First-principles data

(0001) rhombohedral MoW4 surface (space group #166), 18.2 Å film / PBE (remark: doubtful: it includes the strain energy of another functional's geometry) / surface energy σ: 3.54 J/m²
monoclinic NbZrTi2Si8 (space group #8) / r²SCAN+rVV10 (remark: doubtful: it includes the strain energy of another functional's geometry) / E_form: -0.56 eV per atom
rhombohedral NbSrO3 (space group #166) / r²SCAN / electronic density of states near the Fermi level (within about 0.4 eV): 0.240 states/eV per atom
cubic Ti2PbSrO6 (space group #225) / r²SCAN / average volume per atom: 12.1 Å³/atom
dreyerite (VBiO4), (110) surface plane, 5.2 Å film / PW91 / calculated energy band gap: 3.14 eV
Na3PS4, (001) film, about 14 Å thick (on the ordered crystal's own axes), with O for the outermost S / HSE06@PBE / calculated energy band gap: 3.35 eV
AlGa3P3As (space group Amm2) / PET-OMat-S (machine-learned potential) / average volume per atom: 21.5 Å³/atom
(110) cubic ZnTe surface (space group #216), 19.3 Å film / PBEsol / surface energy σ: 0.34 J/m² [experiment: surface energy 0.56 J/m² ((110) face, fracture energy, fracture experiments)]
Ta2NbCN2 (space group Amm2), (010) surface, 9.2 Å film / PET-MAD-S 1.6 (machine-learned potential) / surface energy σ: 3.16 J/m²
(100) orthorhombic IrSbS surface (space group #31), 7.7 Å film / LDA / mean distance to the closest neighbouring atom: 2.351 angstrom / slab thickness d between the centres of the outermost atoms: 5.940 angstrom / minimum distance between any two atoms: 2.208 angstrom
LaRuSi3 (space group I4mm), (100) surface, 4.3 Å film / PBE / surface energy σ: 1.31 J/m²
chalcopyrite CdGeAs2 (space group I-42d), (110) surface, 4.2 Å film / PBE / ionization energy: 5.21 eV